Computed values

Within r2SCAN+SOC, Ni2AuCuSn4 in P-3m1 is found to have a density of states within about 0.4 eV of the Fermi level of 0.422 states/eV per atom.
Within HISS, the (11-20) face of ordered BaS0.25Se0.75 in R-3m (6.9 Å film) is found to have an ionization potential of 4.2 eV.
Within r²SCAN, LuTeH in P-6m2 is found to have a lattice constant a of 3.919 Å, a lattice constant c of 4.153 Å, a density of 9.127 g/cm³, a mean distance to the nearest neighbour of 2.532 Å and a mean distance from Te to its 12 nearest neighbours of 3.071 Å.
Within HSE12s, Zn substituting for Pt in Pt2Al3 in P-3m1 (3.57% Zn) is found to have a density of states within about 0.4 eV of the Fermi level of 0.146 states/eV per atom.